Simulation summary

Q: What does optPBE-vdW give for the (010) surface of Ti2N2S (Cmc21) (8.9 Å film)?
A: The conduction band minimum below the vacuum level is 4.4 eV.

Task: estimate the HSEsol+SOC result for triclinic CsTiSeS2 (100) (P-1, triclinic) (5.4 Å film).
Answer: theoretical band-gap energy 2.2 eV